tetragonal Sr₂GeO₄ (I4/mmm) | r2SCAN | ΔE_f -2.71 eV per atom
monoclinic Zr₂SnSSe₅ (Cm) | r²SCAN+D3(BJ) | ΔE_f -1.18 eV per atom
triclinic C₁₄H₄S₁₂ (P-1) | r²SCAN+D3(BJ)-ATM (remark: doubtful: it includes the strain energy of another functional's geometry) | ΔE_f 0.23 eV per atom
TaW2Se4Te2 (P3m1) | HSE06 (remark: doubtful: it includes the strain energy of another functional's geometry) | ΔE_f -0.49 eV per atom
trigonal NbRe₂S₄Se₂ (P3m1) | r²SCAN+D3(BJ) | ΔE_f -0.57 eV per atom
orthorhombic CsYCdSe₃ (Cmcm) | HSE06 (remark: doubtful: it includes the strain energy of another functional's geometry) | ΔE_f -1.56 eV per atom
tetragonal Hf₈TiFe₁₁ (I4/m) | PBE | ΔE_f -0.26 eV per atom
SrLaPt2P2 (P-3m1) | PET-OMat-S (machine-learned potential) | ΔE_f -1.27 eV per atom
hexagonal La₃Ag₃Si₂Ge (P-62m) | PBEsol | ΔE_f -0.59 eV per atom
tetragonal ZrPt₄Au₄ (I4/mmm) | r2SCAN | ΔE_f -0.36 eV per atom
Hf3GeO8 (Cmmm) | PBEsol | ΔE_f -2.86 eV per atom
hexagonal CoCuBi₃ (P6₃mc) | r2SCAN | ΔE_f 0.30 eV per atom
monoclinic Si₃CS₈ (C2) | PBEsol | ΔE_f -0.31 eV per atom
monoclinic RbMoO₃Cl (P2₁/m) | revTPSS (remark: doubtful: it includes the strain energy of another functional's geometry) | ΔE_f -1.75 eV per atom
orthorhombic PdAu₅Ni₄ (Cmmm) | r²SCAN+rVV10 | ΔE_f 0.08 eV per atom
orthorhombic Cs₂Cu₂HfSe₄ (C222) | LDA (remark: doubtful: it includes the strain energy of another functional's geometry) | ΔE_f -0.99 eV per atom
monoclinic SnAsTe₃ (P2₁/m) | PET-MAD-S 1.6 (machine-learned potential) | ΔE_f -0.09 eV per atom
Ba2Ir2Al7In (P2/m) | PBEsol | ΔE_f -0.46 eV per atom
hexagonal LaFe₂Ge (P6₃/mmc) | PET-OMat-S (machine-learned potential) | ΔE_f -0.26 eV per atom
cubic Bi₂Pb₂O₇ (Fd-3m) | TM | ΔE_f -1.16 eV per atom
tetragonal BaCaBiF (P4/nmm) | PET-MAD-S 1.6 (machine-learned potential) | ΔE_f -2.26 eV per atom
tetragonal CuSn₃O₄ (I4mm) | SevenNet-0 (machine-learned potential) (remark: not the ground state; doubtful: it includes the strain energy of another functional's geometry) | ΔE_f -1.11 eV per atom
Pb2CdSnTe4 (Imma), Imma order with 62% unlike pairs | LDA (remark: doubtful: it includes the strain energy of another functional's geometry) | ΔE_f -0.29 eV per atom
rhombohedral Ca₂TaSnO₆ (R3) | PBEsol | ΔE_f -2.63 eV per atom
hexagonal CaAu₂ (P6/mmm) | WC (remark: doubtful: it includes the strain energy of another functional's geometry) | ΔE_f -0.68 eV per atom
tetragonal Pd₂CuSn (P4/mmm) | HSE06 | ΔE_f -0.53 eV per atom
orthorhombic SrCuS₂ (Cmcm) | vdW-DF-cx (remark: doubtful: it includes the strain energy of another functional's geometry) | ΔE_f -1.30 eV per atom
hexagonal Ti₅Ge₃O (P6₃/mcm) | PBEsol | ΔE_f -1.26 eV per atom
orthorhombic MnCo₅Ga₆ (Cmmm) | PBEsol | ΔE_f -0.28 eV per atom
trigonal Sr₃NbFe₂Se₉ (P-3m1) | optB86b-vdW (remark: doubtful: it includes the strain energy of another functional's geometry) | ΔE_f -0.86 eV per atom
ZnGeO3 (R-3) | N12 (remark: doubtful: it includes the strain energy of another functional's geometry) | ΔE_f -1.55 eV per atom
trigonal Ba₃La₆CoIr₂ (P-31m) | MACE-MPA-0 (machine-learned potential) | ΔE_f -0.34 eV per atom